formula & space group & case & theory & remark & substitutional energy [eV] \\
\hline
HgZn₃SeTe₃ & P3m1 & iodine-for-tellurium substitution (next to 1 Hg and 3 Zn), 1 out of 12 & PET-MAD-S 1.6+D3(BJ) (machine-learned potential) & - & 0.11 \\
In₅Ga₂AsSb₆ & Cm & aluminum-for-gallium substitution (next to 1 As and 3 Sb), 1 out of 6 & PET-MAD-S 1.6 (machine-learned potential) & - & -0.11 \\
ordered CdS₀.₆₂₅Te₀.₃₇₅ & Cm & phosphorus-for-sulfur substitution (site 5 of 5), 1 out of 10 & r2SCAN & - & 2.07 \\
Rb₂Cu₂TiS₄ & P4₂/mcm & mercury-for-copper substitution, 1 out of 8 & HSE06 & doubtful: it includes the strain energy of another functional's geometry & 2.39 \\